When a La–La defect pair (La_Hf–La_Hf) in monoclinic hafnium oxide (charge -1, spin 1/2, about C1 symmetry, nucleus: O with 3 Hf at 2.06 to 2.13 Å, 2.51 Å from the atom with the most spin) is calculated with HSE (remark: this charge is never the stable one), the ¹⁷O isotropic hyperfine coupling constant is -18.1 MHz, the electron–nuclear dipolar coupling constant T for ¹⁷O (A∥ = A_iso + 2T) is -13.5 MHz, the spin-up minus spin-down electron count in the atom's Voronoi cell is 0.078 electrons, the s-orbital spin population in the atom's PAW sphere is 0.003 electrons and the integrated p spin density inside the atomic PAW sphere is 0.069 electrons.